rutile germania, Y dopant on a Ge site (Y_{Ge}), most stable geometry for each charge state
functional: HSEsol
remark: not checked against measurements
lowest eigenvalue of the elastic dipole tensor in charge state -1, with the Fermi level at the VBM (positive for lattice expansion): 16.4 eV
elastic dipole tensor, middle principal component, q = -1, E_F at VBM, positive if the defect expands the lattice: 33.0 eV
largest principal value of the elastic dipole tensor in charge state -1 with the Fermi level at the VBM (positive for lattice expansion): 34.6 eV